DFT results

TaMoSe4 [Cm, No. 8], freestanding sheet, 1 layer by PET-OMat-S (machine-learned potential) (remark: doubtful: it includes the strain energy of another functional's geometry) -> heat of formation -0.7 eV atom⁻¹
InTe, sheet by r2SCAN+rVV10 -> calculated largest energy gap near the Fermi level 2.016 eV, calculated HOMO-LUMO gap 2.016 eV